Computed values

r2SCAN shifted to the HSE06 gap run on WTe3O12 in P2 finished: direct absorption onset at α = 1 μm⁻¹ = 4.01 eV, computed absorption onset relative to the band gap = 0.50 eV, direct absorption onset at α = 10 μm⁻¹ = 4.67 eV, α_dir(589 nm) = 0.00 per μm, ideal solar cell efficiency η (thickness L = 0.5 μm, direct absorption) = 0.2 %
r2SCAN+rVV10 run on (C6H8N2)(C6I2F4) in P-1 finished: hole effective mass at 13° from [11−1] = 4.6 mₑ, hole effective mass at 13° from [011] = 10 mₑ, hole effective mass at 24° from [1−10] = 13 mₑ